Calculated properties

NbSeS in R-3m, #166, superlattice with a 4 + 4 repeat by rev-vdW-DF2 => volume 20.8 Å³/atom
YZrCo<sub>2</sub>Al in Imm2, #44 by PET-OMat-S (machine-learned potential) => volume 17.2 Å³/atom